DFT results

Q: What does optB88-vdW//r2SCAN+rVV10 give for the reaction Mo(C6H6)2 → C12H11Mo* + H* (by C-H scission) at a full inhibitor layer of acetylacetone (enol) (bound by Hacac → C5H7O2* + ½ H2; 3.3 per nm²), less one molecule per cell, on clean Mo(110) surface (in-plane cell area 1.54 nm²) (remark: not checked against measurements; a spectator ligand has slipped on or left its metal; a structure isn't fully relaxed)?
A: The reaction energy (from the separated reactants to the adsorbed products) is 0.10 eV.

Q: What does ωB97M-V//r2SCAN+rVV10 give for the reaction [C5H9O2]* + HfCl4 → Cl* + [C5H9O2]HfCl3 at a full inhibitor layer of pivalic acid (bound by tBuCOOH + OH* → C5H9O2* + H2O; 2.8 per nm²) on a-SiO₂ (4.1 OH/nm²) (in-plane cell area 1.45 nm²) (remark: not checked against measurements; one patch of a glass that a learned potential made; the slab has a lower form)?
A: The reaction energy (from the separated reactants to the adsorbed products) is -0.71 eV and the reaction energy (from the separated reactants to the separated products) is 0.33 eV.